Simulation summary

Ti₃Au₂Al₄ (I4/mmm, no. 139) by r²SCAN -> mean atomic volume 16.2 Å3/atom
KV₅Se₈ (C2/m, no. 12) by r²SCAN -> mean atomic volume 21.2 Å3/atom
Hf₉Ta₇N₂₄ (Pm, no. 6) by r²SCAN -> mean atomic volume 10.5 Å3/atom
TlY₂BiO₇ (C222₁, no. 20) by r²SCAN -> mean atomic volume 14.1 Å3/atom
ThOs₂P₂ (P3₂21, no. 154) by r²SCAN -> mean atomic volume 18.0 Å3/atom
Nd12Pt7In (I4/mcm) by r²SCAN -> mean atomic volume 26.6 Å3/atom
Na₅InO₄ (Pmmn, no. 59) by r2SCANh -> mean atomic volume 15.1 Å3/atom
Mn₃O₂(TeO₃)₂ (C2/m, no. 12) by r2SCAN+U+rVV10 -> mean atomic volume 14.3 Å3/atom
Cs2GeCl4 (C2/m) by r2SCAN+rVV10 -> mean atomic volume 33.5 Å3/atom
W₄Ni₂Rh₃Ir₇ (Pm, no. 6) by r²SCAN -> mean atomic volume 14.0 Å3/atom
YBiSc₂S₆ (R3, no. 146) by r²SCAN -> mean atomic volume 23.5 Å3/atom
MgHf₂N₃ (C2/m, no. 12) by r²SCAN -> mean atomic volume 11.2 Å3/atom
CrRe₃C₂ (P6̄m2, no. 187), NM calculation by r²SCAN -> mean atomic volume 11.0 Å3/atom
TlGeF₃ (R3m, no. 160) by r2SCAN+rVV10 -> mean atomic volume 18.4 Å3/atom
BaSrCeO₄ (Pnma, no. 62) by r²SCAN -> mean atomic volume 17.3 Å3/atom
Cu15Sb4BTe20 (P-4) by r²SCAN -> mean atomic volume 27.0 Å3/atom